r2SCAN on r2SCAN+rVV10 geometries gives a surface Pt atom (bonded to 9 Pt, and to As of the adsorbate; 0.1 Å above the adsorbate-free surface's top heavy atom) beside intact adsorbed AsH3 on pristine Pt(111) (coverage 0.94 per nm²) (remark: at best metastable, as a reacted form is lower) an atoms-in-molecules (AIM) charge on Pt in the ground state of -0.15 e and a Pt Bader charge (core-hole state, incl. hole charge) of -0.08 e.